1. AlMe3 adsorbed on bare GaP(110), coverage 0.80 per nm², intact: RPBE-D3//r2SCAN+rVV10 (remark: the same calculation in r2SCAN+rVV10 missed its lab check) adsorption energy referenced to half a gas-phase Al2Me6 dimer -0.73 eV
2. alpha-gallium(III) oxide, F-for-O substitution (FO), +1 charge state, 1 × 10²⁰ defects per cm³, excluding scattering by free carriers, isotropic average: HSE06 (partly with r2SCAN force constants) + T-matrix and Boltzmann transport (remark: the same calculation in r2SCAN missed its lab check on dopants that give free carriers) lattice thermal conductivity at 300 K with defect scattering from the mass difference only 14.7 W/m-K